Computed values

Ta3W2Mo2(010) surface (P-1), film thickness 17.9 Å; hybrid DFT (HSE06) (remark: doubtful: a label or description may not fit the structure that was computed); workfunction: 4.40 eV
LiSnS2 (R-3m), (10-10) surface, 6.5 Å film; r2SCAN+D3(BJ)-ATM; workfunction: 4.62 eV
ZrPd2In, slab model of the (110) surface, around 7 angstroms thick, outermost indium swapped out for gallium; DFT (PBEsol); workfunction: 4.25 eV
Ta3Pt4(110) surface (I4/mmm), film thickness 4.7 Å; hybrid DFT (HSE06); workfunction: 4.59 eV
Mg6Ir2Rh, (0001) film, about 8 Å thick (on the ordered crystal's own axes); hybrid DFT (HSE06); workfunction: 3.24 eV
LaPdGaAl(11-20) surface (R3m), film thickness 4.2 Å; r2SCAN+SOC; workfunction: 3.76 eV
BaNiRuGe2(100) surface (I-4m2), film thickness 6.1 Å; HSE03 (remark: doubtful); workfunction: 3.32 eV
YGaGe (P3m1), (11-20) surface, 8.2 Å film; r2SCAN+D3(BJ)-ATM; workfunction: 4.16 eV
TaWS3Se (Pm), two-dimensional (2D) nanosheet, number of layers: 2; rev-vdW-DF2 (remark: doubtful); workfunction: 5.70 eV
Ir3RhCo4(11-20) surface (R3m), film thickness 4.0 Å; DFT (r2SCAN) (remark: doubtful); workfunction: 4.60 eV
ZrTiAg, slab model of the (101) surface, around 10 angstroms thick, outermost silver swapped out for zinc; DFT (PBEsol); workfunction: 3.88 eV
CrRu2(100) surface (Pnma), film thickness 7.7 Å; rev-vdW-DF2; workfunction: 4.68 eV
Ti2Pd2In(100) surface (P4/mbm), film thickness 7.4 Å; hybrid DFT (HSE06); workfunction: 3.81 eV
Sc4Ir2Si, slab model of the (0001) surface, film thickness ~15 Å, plane indexed on the ordered lattice, Hf replacing the outermost Sc atoms; DFT-LDA; workfunction: 3.27 eV
Sc3C(11-20) surface (R-3m), film thickness 6.5 Å; hybrid DFT (HSE06); workfunction: 2.93 eV
TaPd(100) surface (P4/nmm), film thickness 6.6 Å; DFT (PBEsol); workfunction: 4.14 eV